Calculated properties

DFT-r2SCAN run on TlBa2O3Br [P4/nmm] (remark: without LO-TO splitting) finished: highest optical phonon frequency at Γ = 545 cm-1
DFT-HSE06 run on CsLiGeF6 [P312], -3% biaxial strain in the (0001) plane finished: lowest q = 0 optical phonon frequency ν_opt (minus sign if imaginary) = 49.58 cm-1